Simulation summary

| compound | symmetry | method | ΔHf [eV atom⁻¹] | experiment |
|---|---|---|---|---|
| BaPt2SnBi | P21/m | r²SCAN+rVV10 | -0.80 | - |
| AgIn4 | I4/m | r²SCAN | 0.04 | - |
| hexagonal Ca₂Ni₁₂Si₇ | P6̄, no. 174 | r²SCAN | -0.57 | - |
| Cs2KLiTe2 | Ibam | r²SCAN+rVV10 | -1.23 | - |
| C28H22CuN4O6 | P-1 | r²SCAN+rVV10 | -0.16 | - |
| Pu(NO2)3 | R3m | r²SCAN+U | -1.02 | - |
| KSrBeCl5 | C2/c | r²SCAN+rVV10 | -2.27 | - |
| orthorhombic Y₃Co₂Zn₉ | Immm, no. 71 | r²SCAN | -0.29 | - |
| triclinic RuMo₂Te₄ | P1, no. 1 | r²SCAN+rVV10 | -0.32 | - |
| orthorhombic TiNiH₃ | Cmcm, no. 63 | r²SCAN | -0.35 | - |
| orthorhombic La₃PSe₂ | Immm, no. 71 | r²SCAN+rVV10 | -2.18 | - |
| monoclinic PtBr₂ (platinum(II) bromide) | P2₁/c, no. 14 | r²SCAN+rVV10 | -0.26 | PtBr2 (phase not stated): formation enthalpy = -0.283 eV/atom (298 K) |